Relaxed structures from a DFT study of an N vacancy near the interface of Al2SiO5 on GaN(0001)

They can include metastable forms and reference structures, such as a clean host or a free molecule. Learned potentials proposed many of the starting structures, and made any amorphous part.

A reaction's end (Al30Ga75H5N74O76Si15, charge +2), relaxed in r2SCAN:
275
Lattice="11.4785 0 0 -0.4415 11.47 0 0.5053 -0.5656 23.5528" pbc="T T T"
N 3.592 0.917 0.018
N 7.235 8.607 0.029
N 1 10.124 0.036
N 0.463 1.667 0.091
N 2.695 3.971 0.069
N 8.068 5.556 0.072
N 10.282 7.849 0.055
N 9.372 10.869 0.067
Ga 8.448 0.724 0.478
Ga 5.39 1.493 0.484
Ga 7.557 3.74 0.53
Ga 3.637 7.535 0.508
Ga 5.846 9.831 0.54
Ga 2.272 2.201 0.632
Ga 10.656 3.035 0.586
Ga 4.509 4.522 0.562
Ga 1.41 5.3 0.597
Ga 9.87 6.01 0.582
Ga 6.691 6.832 0.604
Ga 0.585 8.32 0.64
Ga 2.825 10.544 0.565
Ga 8.928 9.073 0.704
Ga -0.338 11.345 0.665
N 8.468 0.687 2.474
N 5.39 1.445 2.477
N 7.592 3.741 2.509
N 4.505 4.498 2.546
N 3.614 7.562 2.521
N 5.844 9.879 2.519
N 2.756 10.618 2.544
N 2.298 2.197 2.608
N 10.666 2.999 2.582
N 1.424 5.295 2.566
N 9.823 6.04 2.556
N 6.722 6.81 2.571
N 0.56 8.334 2.583
N 8.945 9.101 2.63
N -0.354 11.367 2.63
Ga 0.511 1.708 2.904
Ga 5.827 3.231 3.146
Ga 6.708 0.179 3.153
Ga 3.652 0.912 3.174
Ga 8.884 2.463 3.151
Ga 2.75 4.017 3.169
Ga 11.144 4.789 3.19
Ga 8.042 5.529 3.163
Ga 4.945 6.293 3.151
Ga 1.889 7.065 3.214
Ga 10.271 7.816 3.213
Ga 7.15 8.591 3.187
Ga 4.082 9.334 3.16
Ga 1.016 10.106 3.213
Ga 9.328 10.892 3.203
N 6.722 0.176 5.122
N 3.621 0.923 5.144
N 8.93 2.449 5.116
N 5.831 3.225 5.114
N 2.734 3.989 5.139
N 11.156 4.746 5.144
N 8.051 5.52 5.129
N 4.946 6.293 5.118
N 7.154 8.593 5.145
N 4.066 9.353 5.133
N 1.871 7.059 5.167
N 10.272 7.828 5.167
N 0.992 10.135 5.171
N 9.364 10.897 5.158
H 0.461 1.717 5.31
Ga 8.471 0.683 5.803
Ga 5.419 1.449 5.779
Ga 10.588 3.064 5.824
Ga 7.584 3.745 5.766
Ga 4.534 4.529 5.771
Ga 1.435 5.281 5.805
Ga 9.807 6.046 5.775
Ga 6.708 6.799 5.763
Ga 3.647 7.568 5.795
Ga 0.56 8.317 5.828
Ga 8.908 9.074 5.795
Ga 5.826 9.858 5.788
Ga 2.765 10.606 5.834
Ga 2.514 2.268 5.889
Ga 11.083 11.201 5.899
N 8.496 0.683 7.74
N 5.376 1.459 7.719
N 10.702 2.967 7.723
N 7.603 3.726 7.712
N 4.5 4.506 7.717
N 1.436 5.273 7.74
N 9.835 6.031 7.71
N 6.705 6.792 7.71
N 3.645 7.559 7.737
N 8.932 9.092 7.741
N 5.825 9.865 7.736
N 11.566 -0.096 7.794
N 2.303 2.201 7.779
N 0.568 8.36 7.773
N 2.748 10.611 7.786
Ga 8.051 5.532 8.314
Ga 6.711 0.189 8.352
Ga 3.655 0.901 8.438
Ga 0.52 1.695 8.412
Ga 8.923 2.465 8.392
Ga 5.821 3.246 8.373
Ga 2.757 4.027 8.422
Ga 11.157 4.769 8.376
Ga 4.947 6.28 8.409
Ga 1.893 7.06 8.402
Ga 10.274 7.819 8.371
Ga 7.151 8.573 8.367
Ga 4.076 9.317 8.437
Ga 1.005 10.124 8.5
Ga 9.327 10.859 8.45
N 8.074 5.544 10.232
N 6.71 0.224 10.264
N 8.95 2.486 10.336
N 5.813 3.263 10.311
N 11.167 4.748 10.309
N 1.893 7.05 10.325
N 10.305 7.808 10.298
N 7.144 8.565 10.3
N 3.638 0.911 10.387
N 0.503 1.69 10.352
N 2.741 4.004 10.37
N 4.937 6.255 10.359
N 4.07 9.294 10.382
N 9.31 10.853 10.408
N 0.978 10.168 10.489
Ga 2.288 2.203 10.902
Ga 7.597 3.794 10.864
Ga 9.828 6.036 10.867
Ga 6.717 6.774 10.899
Ga 5.844 9.878 10.907
Ga 8.434 0.707 10.979
Ga 5.408 1.463 10.951
Ga 10.697 3.004 10.999
Ga 1.429 5.301 10.986
Ga 0.576 8.315 10.958
Ga 8.907 9.01 11.017
Ga 11.486 -0.068 11.068
Ga 4.505 4.508 11.069
Ga 3.637 7.518 11.126
Ga 2.818 10.582 11.136
H 9.03 8.653 12.493
O 6.036 10.368 12.601
O 7.576 3.827 12.706
O 9.792 5.672 12.702
O 6.839 6.399 12.679
O 8.359 1.083 12.835
O 5.46 1.815 12.801
O 2.235 2.084 12.752
O 0.956 8.188 12.754
O 11.095 0.373 12.905
O 11.105 3.156 12.885
O 4.159 4.157 12.924
O 1.177 5.451 12.874
O 3.565 7.06 12.894
O 3.318 10.417 12.889
Al 7.118 2.256 13.418
Al 0.619 1.779 13.533
Al 11.129 4.83 13.515
Al 8.194 5.427 13.522
Al 3.869 2.233 13.614
Al 2.16 6.641 13.814
Al 9.511 0.176 13.896
O 8.148 10.087 14.021
Si 6.459 10.082 14.095
Si 0.555 8.823 14.188
Al 6.348 7.043 14.286
O 1.334 10.21 14.441
Si 2.877 10.786 14.385
Si 4.284 4.757 14.462
O 10.495 8.875 14.481
O 3.466 0.884 14.643
O 8.124 7.027 14.621
O 5.934 8.653 14.606
O 8.798 4.467 14.875
O 5.569 5.592 14.85
Al 8.838 8.623 14.863
O 7.131 2.411 15.084
O 4.096 3.242 15.143
O 2.953 5.503 15.113
O 1.169 7.547 15.084
O 6.483 -0.273 15.153
O 0.798 1.754 15.202
O 11.206 5.26 15.284
O 9.744 0.767 15.466
O 3.56 10.275 15.846
Si 9.776 4.769 16.052
Al 0.101 6.776 16.438
O 8.624 9.214 16.436
Al 5.622 -0.375 16.646
Al 1.083 0.87 16.596
Si 6.698 2.45 16.579
O 5.334 1.528 16.846
Al 3.671 2.402 16.764
O 10.112 3.406 16.919
O 0.765 10.617 16.885
Al 9.51 1.358 17.018
O 1.752 3.534 17.024
Al 2.769 5.05 16.984
O 9.692 6.137 16.962
O 6.632 3.904 17.225
O 2.712 1.002 17.311
O 1.458 6.199 17.43
O 11.16 8.179 17.395
Al 2.663 10.655 17.392
O 7.798 1.619 17.531
O 4.022 3.901 17.743
O 3.89 6.63 17.701
O 6.703 6.807 17.733
Al 11.71 3.269 17.774
Si 8.144 9.705 17.84
O 6.532 10.134 17.752
O 11.309 1.41 17.91
Si 0.395 9.45 17.969
O 9.375 -0.276 18.231
Al 8.426 6.758 18.224
O 2.029 9.078 18.191
O 4.217 10.82 18.213
Al 2.409 7.349 18.443
Si 5.316 6.916 18.527
Al 5.575 4.098 18.587
O 8.432 8.46 18.852
Al 5.445 10.08 19.214
O 11.257 10.205 19.224
Al 10.752 0.15 19.26
O 11.321 4.098 19.271
O 8.812 5.326 19.273
O 4.961 8.316 19.306
Al 7.529 1.721 19.372
O 9.146 2.552 19.491
O 6.196 2.82 19.637
O 5.389 5.595 19.552
Si 9.725 4.106 19.697
O 7.098 0.07 19.944
O 2.064 6.985 20.05
O 10.672 0.902 20.917
O 5.354 10.037 21.087
O 1.744 -0.362 21.33
O 1.408 2.562 21.31
O 10.067 3.834 21.33
O 2.323 4.724 21.274
O 9.388 7.298 21.295
O 6.357 7.493 21.34
O 7.634 1.937 21.355
O 4.6 2.59 21.414
O 2.935 9.056 21.357
O 8.05 9.871 21.353
Al 9.408 2.143 21.516
Si 6.228 2.921 21.494
Al 0.443 4.234 21.482
O 6.692 4.463 21.504
Al 5.673 5.869 21.482
O 0.285 6.03 21.461
Si 2.418 6.352 21.476
O 4.051 6.674 21.5
Al 4.616 8.433 21.481
O 0.228 8.656 21.451
Si 6.759 10.815 21.469
Al 7.932 8.145 21.666
Al 0.815 0.993 21.76
Al 3.044 3.208 21.763
Si 10.874 7.319 21.843
Si 1.523 9.59 21.801
H 4.057 0.351 22.549
H 8.537 4.997 22.604
H 9.868 10.223 22.599
N 7.177 -0.344 23.257
N 9.45 1.932 23.424
N 6.305 2.689 23.422
N 2.314 6.517 23.36
N 11.688 4.179 23.483
N 5.474 5.716 23.523
N 4.631 8.735 23.479

A reaction's end (Al30Ga75H5N74O76Si15, charge +2), relaxed in r2SCAN:
275
Lattice="11.4785 0 0 -0.4415 11.47 0 0.5053 -0.5656 23.5528" pbc="T T T"
N 7.243 8.608 0.029
N 3.584 0.926 0.074
N 0.466 1.679 0.079
N 2.68 3.96 0.101
N 8.067 5.558 0.071
N 10.284 7.853 0.059
N 0.993 10.148 0.054
N 9.396 10.879 0.086
Ga 8.465 0.729 0.47
Ga 5.401 1.492 0.466
Ga 7.561 3.742 0.531
Ga 3.636 7.527 0.497
Ga 5.857 9.83 0.536
Ga 2.828 10.53 0.544
Ga 10.671 3.024 0.625
Ga 4.501 4.516 0.565
Ga 1.399 5.315 0.599
Ga 9.867 6.013 0.587
Ga 6.691 6.832 0.602
Ga 0.581 8.339 0.646
Ga 2.234 2.194 0.679
Ga 8.936 9.083 0.705
Ga -0.325 11.397 0.726
N 8.504 0.694 2.468
N 5.461 1.434 2.468
N 7.569 3.752 2.51
N 4.492 4.492 2.55
N 3.611 7.53 2.516
N 5.853 9.877 2.522
N 2.77 10.554 2.534
N 2.1 2.353 2.647
N 10.632 3.019 2.596
N 1.387 5.357 2.562
N 9.809 6.058 2.557
N 6.717 6.814 2.57
N 0.551 8.367 2.588
N 8.948 9.109 2.631
N 0.106 -0.053 2.671
Ga 6.801 0.156 3.163
Ga 8.865 2.486 3.159
Ga 5.82 3.242 3.166
Ga 2.721 4.143 3.189
Ga 11.12 4.804 3.198
Ga 8.037 5.535 3.169
Ga 4.954 6.282 3.159
Ga 1.869 7.102 3.224
Ga 10.268 7.825 3.221
Ga 7.165 8.584 3.195
Ga 4.113 9.256 3.164
Ga 1.001 10.128 3.238
Ga 9.354 10.891 3.215
Ga 3.994 0.596 3.263
Ga 0.374 1.742 3.325
H 2.654 1.882 3.355
N 6.721 0.179 5.124
N 3.633 0.919 5.125
N 8.925 2.456 5.119
N 5.833 3.23 5.121
N 2.732 3.996 5.142
N 11.15 4.754 5.146
N 8.048 5.525 5.13
N 4.944 6.288 5.122
N 7.16 8.595 5.149
N 4.073 9.35 5.131
N 1.868 7.073 5.172
N 10.271 7.829 5.171
N 0.992 10.141 5.183
N 9.368 10.898 5.165
Ga 8.481 0.69 5.806
Ga 5.427 1.469 5.803
Ga 2.36 2.237 5.825
Ga 10.668 2.995 5.768
Ga 7.599 3.75 5.773
Ga 4.522 4.519 5.782
Ga 1.424 5.289 5.807
Ga 9.808 6.04 5.779
Ga 6.708 6.8 5.77
Ga 3.646 7.561 5.804
Ga 0.55 8.333 5.838
Ga 8.92 9.085 5.803
Ga 5.834 9.857 5.796
Ga 2.757 10.588 5.851
Ga 11.111 11.317 5.856
N 8.495 0.685 7.74
N 5.379 1.461 7.726
N 2.301 2.196 7.749
N 10.71 2.963 7.699
N 7.603 3.73 7.715
N 4.501 4.507 7.722
N 1.436 5.276 7.739
N 9.832 6.033 7.712
N 6.704 6.795 7.714
N 3.645 7.561 7.741
N 8.932 9.093 7.746
N 5.826 9.867 7.74
N 11.569 -0.088 7.781
N 0.567 8.361 7.779
N 2.751 10.611 7.787
Ga 8.051 5.534 8.318
Ga 6.716 0.189 8.357
Ga 3.648 0.911 8.427
Ga 0.521 1.697 8.409
Ga 8.935 2.47 8.378
Ga 5.824 3.251 8.379
Ga 2.753 4.017 8.405
Ga 11.154 4.761 8.361
Ga 4.946 6.281 8.414
Ga 1.891 7.06 8.405
Ga 10.273 7.819 8.375
Ga 7.154 8.575 8.372
Ga 4.078 9.318 8.444
Ga 9.337 10.864 8.438
Ga 0.996 10.131 8.492
N 8.073 5.546 10.234
N 6.71 0.225 10.268
N 8.953 2.489 10.327
N 5.814 3.264 10.313
N 11.166 4.748 10.3
N 1.893 7.051 10.327
N 10.304 7.808 10.301
N 7.144 8.566 10.304
N 3.636 0.914 10.378
N 0.504 1.692 10.35
N 2.74 4.002 10.359
N 4.936 6.257 10.362
N 4.07 9.296 10.385
N 9.312 10.857 10.4
N 0.977 10.17 10.485
Ga 5.405 1.464 10.95
Ga 2.287 2.204 10.9
Ga 7.6 3.794 10.862
Ga 9.829 6.035 10.864
Ga 6.717 6.775 10.902
Ga 5.845 9.88 10.912
Ga 8.439 0.711 10.972
Ga 10.698 3.005 10.994
Ga 1.428 5.299 10.976
Ga 0.576 8.318 10.958
Ga 8.909 9.015 11.015
Ga 11.486 -0.065 11.063
Ga 4.502 4.508 11.064
Ga 3.636 7.52 11.128
Ga 2.815 10.586 11.131
H 9.035 8.671 12.493
O 6.028 10.365 12.608
O 2.235 2.083 12.75
O 7.577 3.826 12.704
O 9.791 5.67 12.701
O 6.837 6.4 12.681
O 8.357 1.083 12.832
O 5.457 1.815 12.8
O 0.954 8.19 12.756
O 11.093 0.373 12.903
O 11.105 3.156 12.883
O 4.155 4.159 12.921
O 1.178 5.453 12.868
O 3.564 7.066 12.897
O 3.312 10.431 12.887
Al 7.117 2.256 13.417
Al 0.618 1.778 13.529
Al 11.132 4.83 13.51
Al 8.192 5.427 13.519
Al 3.868 2.235 13.613
Al 2.155 6.646 13.81
Al 9.509 0.176 13.893
O 8.144 10.087 14.025
Si 6.456 10.082 14.101
Si 0.552 8.825 14.19
Al 6.348 7.043 14.288
O 1.333 10.211 14.444
Si 2.874 10.792 14.385
Si 4.28 4.76 14.459
O 10.493 8.882 14.485
O 3.463 0.89 14.648
O 8.125 7.029 14.62
O 5.934 8.653 14.615
O 8.784 4.468 14.877
O 5.565 5.594 14.851
Al 8.836 8.625 14.865
O 7.123 2.412 15.084
O 4.093 3.246 15.141
O 2.949 5.506 15.11
O 1.162 7.546 15.085
O 6.48 -0.272 15.158
O 0.793 1.749 15.199
O 11.2 5.257 15.28
O 9.738 0.765 15.464
O 3.557 10.278 15.846
Si 9.77 4.767 16.049
Al 0.096 6.774 16.439
O 8.62 9.208 16.441
Al 5.616 -0.373 16.646
Al 1.075 0.863 16.593
Si 6.691 2.45 16.579
O 5.327 1.528 16.848
Al 3.66 2.402 16.759
O 10.106 3.399 16.909
O 0.759 10.611 16.887
Al 9.505 1.365 17.013
O 1.75 3.53 17.012
Al 2.765 5.048 16.978
O 9.69 6.133 16.962
O 6.626 3.901 17.231
O 2.704 0.999 17.311
O 1.456 6.196 17.429
O 11.157 8.173 17.404
Al 2.657 10.654 17.393
O 7.793 1.62 17.532
O 4.014 3.899 17.743
O 3.888 6.632 17.701
O 6.699 6.809 17.739
Al 11.706 3.267 17.763
Si 8.141 9.705 17.844
O 6.528 10.132 17.756
O 11.304 1.409 17.906
Si 0.391 9.447 17.974
O 9.37 -0.277 18.233
Al 8.424 6.759 18.224
O 2.025 9.077 18.195
O 4.212 10.818 18.216
Al 2.404 7.347 18.441
Si 5.311 6.915 18.531
Al 5.565 4.094 18.59
O 8.428 8.459 18.858
Al 5.441 10.079 19.214
O 11.252 10.205 19.228
Al 10.749 0.152 19.259
O 11.316 4.105 19.252
O 8.809 5.33 19.275
O 4.955 8.314 19.318
Al 7.529 1.725 19.374
O 9.142 2.558 19.493
O 6.186 2.815 19.644
O 5.381 5.592 19.555
Si 9.729 4.111 19.692
O 7.101 0.073 19.947
O 2.07 6.988 20.051
O 10.671 0.906 20.916
O 5.357 10.037 21.088
O 1.75 -0.353 21.327
O 1.405 2.57 21.311
O 10.076 3.841 21.326
O 2.329 4.727 21.301
O 9.396 7.294 21.295
O 6.362 7.488 21.342
O 7.635 1.943 21.36
O 4.596 2.591 21.435
O 2.934 9.06 21.385
O 8.056 9.868 21.354
Al 9.412 2.151 21.519
Si 6.226 2.921 21.494
Al 0.443 4.235 21.506
O 6.69 4.462 21.506
Al 5.67 5.867 21.48
O 0.3 6.037 21.471
Si 2.412 6.357 21.482
O 4.049 6.677 21.509
Al 4.618 8.43 21.474
O 0.23 8.663 21.462
Si 6.765 10.811 21.465
Al 7.938 8.142 21.662
Al 0.815 0.999 21.76
Al 3.037 3.204 21.787
Si 10.879 7.322 21.85
Si 1.519 9.604 21.816
H 4.021 0.387 22.605
H 8.538 5 22.603
H 9.924 10.234 22.619
N 7.184 -0.345 23.254
N 9.457 1.939 23.428
N 6.305 2.69 23.429
N 2.31 6.531 23.366
N 11.682 4.178 23.496
N 5.473 5.708 23.525
N 4.643 8.73 23.48

A reaction's end (Al30Ga75H5N74O76Si15, charge +2), relaxed in HSE06:
275
Lattice="11.4785 0 0 -0.4415 11.47 0 0.5053 -0.5656 23.5528" pbc="T T T"
N 3.589 0.919 0.028
N 7.23 8.603 0.046
N 0.996 10.125 0.049
N 0.46 1.667 0.102
N 2.692 3.971 0.082
N 8.065 5.553 0.082
N 10.279 7.849 0.068
N 9.367 10.867 0.074
Ga 8.445 0.724 0.479
Ga 5.387 1.492 0.486
Ga 7.555 3.737 0.532
Ga 3.632 7.536 0.511
Ga 5.843 9.831 0.545
Ga 2.269 2.201 0.641
Ga 10.652 3.035 0.59
Ga 4.507 4.52 0.567
Ga 1.41 5.303 0.604
Ga 9.864 6.011 0.594
Ga 6.686 6.827 0.613
Ga 0.583 8.321 0.648
Ga 2.821 10.546 0.574
Ga 8.925 9.073 0.713
Ga -0.345 11.345 0.671
N 8.464 0.689 2.476
N 5.388 1.445 2.48
N 7.589 3.74 2.513
N 3.61 7.563 2.525
N 5.841 9.88 2.522
N 2.294 2.197 2.615
N 10.662 3 2.585
N 4.502 4.498 2.551
N 1.421 5.296 2.572
N 9.819 6.041 2.565
N 6.718 6.809 2.578
N 0.556 8.335 2.59
N 8.941 9.102 2.636
N 2.752 10.62 2.551
N -0.358 11.369 2.635
Ga 0.506 1.709 2.903
Ga 5.824 3.23 3.147
Ga 6.705 0.18 3.155
Ga 3.649 0.913 3.177
Ga 8.881 2.464 3.153
Ga 2.747 4.017 3.171
Ga 11.142 4.789 3.192
Ga 8.037 5.527 3.167
Ga 4.941 6.293 3.153
Ga 1.886 7.065 3.216
Ga 10.268 7.818 3.217
Ga 7.145 8.591 3.189
Ga 4.079 9.335 3.162
Ga 1.012 10.107 3.216
Ga 9.325 10.894 3.205
N 6.721 0.177 5.123
N 3.619 0.925 5.146
N 8.926 2.45 5.117
N 5.827 3.225 5.115
N 2.732 3.989 5.14
N 11.152 4.748 5.145
N 8.047 5.52 5.131
N 4.942 6.294 5.119
N 7.149 8.593 5.146
N 4.063 9.354 5.134
N 1.869 7.059 5.168
N 10.269 7.831 5.169
N 0.989 10.136 5.173
N 9.361 10.898 5.159
H 0.466 1.72 5.297
Ga 8.468 0.684 5.804
Ga 5.418 1.449 5.779
Ga 10.577 3.073 5.825
Ga 7.579 3.746 5.765
Ga 4.531 4.531 5.77
Ga 1.432 5.281 5.803
Ga 9.804 6.048 5.773
Ga 6.704 6.799 5.761
Ga 3.645 7.57 5.794
Ga 0.558 8.317 5.825
Ga 8.902 9.075 5.793
Ga 5.822 9.86 5.787
Ga 2.762 10.608 5.834
Ga 2.517 2.271 5.889
Ga 11.077 11.192 5.901
N 8.492 0.686 7.739
N 5.374 1.46 7.718
N 10.699 2.968 7.719
N 7.6 3.727 7.709
N 4.497 4.507 7.715
N 1.433 5.274 7.736
N 9.832 6.032 7.706
N 6.703 6.793 7.707
N 3.642 7.561 7.735
N 8.929 9.095 7.738
N 5.822 9.867 7.735
N 11.563 -0.094 7.79
N 2.3 2.203 7.775
N 0.565 8.362 7.769
N 2.745 10.614 7.784
Ga 8.048 5.532 8.309
Ga 6.708 0.19 8.351
Ga 3.652 0.904 8.435
Ga 0.518 1.697 8.406
Ga 8.92 2.467 8.39
Ga 5.819 3.247 8.371
Ga 2.754 4.028 8.419
Ga 11.155 4.771 8.37
Ga 4.944 6.281 8.405
Ga 1.889 7.061 8.395
Ga 10.27 7.821 8.364
Ga 7.147 8.575 8.363
Ga 4.073 9.319 8.434
Ga 9.324 10.862 8.446
Ga 1.002 10.126 8.495
N 8.072 5.543 10.225
N 6.707 0.226 10.264
N 0.503 1.693 10.344
N 8.95 2.489 10.332
N 5.812 3.265 10.308
N 11.165 4.75 10.301
N 1.887 7.051 10.316
N 10.302 7.808 10.289
N 7.139 8.565 10.294
N 3.637 0.915 10.382
N 2.736 4.005 10.364
N 4.936 6.255 10.354
N 4.066 9.295 10.379
N 9.308 10.858 10.401
N 0.974 10.172 10.48
Ga 5.407 1.467 10.95
Ga 2.286 2.205 10.899
Ga 7.596 3.795 10.863
Ga 9.826 6.037 10.856
Ga 6.717 6.773 10.891
Ga 0.573 8.319 10.948
Ga 5.841 9.879 10.904
Ga 8.433 0.712 10.973
Ga 10.698 3.007 10.992
Ga 1.425 5.303 10.978
Ga 8.905 9.013 11.001
Ga 11.483 -0.062 11.059
Ga 4.5 4.508 11.061
Ga 3.631 7.516 11.114
Ga 2.814 10.586 11.126
H 9.033 8.659 12.483
O 6.03 10.359 12.601
O 2.234 2.084 12.746
O 7.578 3.825 12.704
O 9.793 5.668 12.687
O 6.852 6.398 12.669
O 0.951 8.197 12.74
O 8.354 1.086 12.828
O 5.462 1.823 12.799
O 11.091 0.383 12.894
O 11.111 3.16 12.877
O 4.155 4.154 12.918
O 1.169 5.454 12.864
O 3.552 7.053 12.878
O 3.303 10.443 12.882
Al 7.12 2.26 13.422
Al 0.619 1.781 13.528
Al 11.124 4.832 13.509
Al 8.202 5.427 13.513
Al 3.868 2.235 13.608
Al 2.16 6.629 13.806
Al 9.509 0.182 13.887
O 8.155 10.088 14.005
Si 6.468 10.076 14.089
Si 0.558 8.816 14.179
Al 6.361 7.038 14.273
O 1.342 10.195 14.448
Si 2.873 10.794 14.382
Si 4.286 4.756 14.453
O 10.5 8.868 14.472
O 3.459 0.892 14.643
O 8.132 7.026 14.609
O 5.951 8.646 14.595
O 5.568 5.594 14.829
Al 8.843 8.624 14.85
O 8.819 4.474 14.862
O 7.143 2.409 15.09
O 4.108 3.242 15.135
O 2.957 5.496 15.106
O 1.171 7.537 15.065
O 6.498 -0.288 15.156
O 0.795 1.74 15.195
O 11.212 5.267 15.276
O 9.736 0.768 15.456
O 3.569 10.286 15.836
Si 9.788 4.776 16.046
Al 0.113 6.78 16.429
O 8.616 9.219 16.418
Al 5.633 -0.384 16.642
Al 1.106 0.887 16.598
Si 6.713 2.442 16.585
Al 3.701 2.393 16.748
O 5.353 1.517 16.842
O 10.116 3.416 16.912
O 0.794 10.633 16.893
Al 9.514 1.33 17.016
O 1.742 3.532 17.018
Al 2.765 5.036 16.977
O 9.701 6.139 16.957
O 6.626 3.889 17.236
O 2.734 1.01 17.31
O 1.469 6.202 17.421
O 11.182 8.191 17.372
Al 2.676 10.658 17.383
O 7.813 1.621 17.544
O 4.02 3.889 17.735
O 3.897 6.62 17.709
Al 11.702 3.27 17.765
O 6.709 6.789 17.758
Si 8.155 9.697 17.83
O 6.546 10.131 17.764
O 11.309 1.409 17.901
Si 0.417 9.454 17.96
O 9.39 -0.286 18.221
Al 8.435 6.748 18.224
O 2.043 9.074 18.181
O 4.231 10.808 18.203
Al 2.418 7.343 18.443
Si 5.318 6.903 18.54
Al 5.566 4.089 18.593
O 8.453 8.451 18.83
Al 5.451 10.066 19.212
O 11.274 10.207 19.213
Al 10.764 0.147 19.254
O 11.325 4.091 19.262
O 8.835 5.326 19.274
O 4.966 8.306 19.308
Al 7.531 1.726 19.389
O 9.148 2.556 19.51
O 6.191 2.817 19.649
O 5.377 5.583 19.561
Si 9.741 4.106 19.697
O 7.109 0.071 19.962
O 2.067 6.983 20.049
O 10.68 0.903 20.91
O 5.353 10.031 21.082
O 1.738 -0.364 21.349
O 1.409 2.566 21.334
O 10.085 3.838 21.33
O 2.316 4.727 21.294
O 9.389 7.299 21.315
O 7.634 1.951 21.362
O 4.598 2.604 21.425
O 6.349 7.487 21.357
O 2.929 9.053 21.375
O 8.04 9.852 21.365
Al 9.412 2.149 21.509
Si 6.226 2.927 21.501
Al 0.448 4.238 21.515
O 6.682 4.468 21.516
Al 5.658 5.868 21.495
O 0.304 6.042 21.481
Si 2.401 6.357 21.484
O 4.039 6.675 21.514
Al 4.61 8.431 21.495
O 0.225 8.659 21.468
Si 6.756 10.802 21.473
Al 7.925 8.133 21.689
Al 0.814 0.996 21.769
Al 3.043 3.214 21.779
Si 1.519 9.59 21.817
Si 10.875 7.322 21.86
H 4.05 0.353 22.561
H 8.533 4.997 22.616
H 9.862 10.217 22.61
N 7.174 -0.346 23.258
N 9.449 1.931 23.422
N 6.303 2.688 23.428
N 2.31 6.52 23.371
N 11.684 4.183 23.501
N 5.468 5.715 23.535
N 4.627 8.738 23.489
